Q: What does HSE06 give for GaInO3 in Pcca, No. 54?
A: The calculated smallest direct gap is 3.043 eV.
Experimentally, GaInO3 (β-Ga2O3 type, C2/m) has a band gap of 3.3 eV (approximate).

Task: estimate the r²SCAN+rVV10 result for CrHf2In in Cmmm, No. 65.
Answer: volume 18.8 Å³/atom

Q: What does HSE06 give for RbScSe2 in R-3m, No. 166?
A: The calculated band gap is 2.33 eV.

Task: estimate the r2SCAN result for AuK5O2Se in P4/mmm, No. 123.
Answer: electron effective mass 0.91 m_e

Q: What does PBEsol give for N4TaTi2W in I4/mmm, No. 139?
A: The density is 10.97 g/cm³, the mean distance to the nearest neighbour is 2.129 Å, the lattice constant a is 4.284 Å, the lattice constant c is 8.521 Å and the mean distance from the W site to its 6 nearest neighbours is 2.137 Å.

Task: estimate the PBEsol result for ordered Ti0.2Zr0.8 in R-3m, No. 166 (remark: without LO-TO splitting).
Answer: highest zone-center phonon 153 cm-1

Task: estimate the r2SCAN result for AlGa3NP3 in Pmm2, No. 25.
Answer: formation energy -0.54 eV/atom

Q: What does r2SCAN give for HgPb4S2Se3 in R3m, No. 160?
A: The calculated smallest direct gap is 0.925 eV.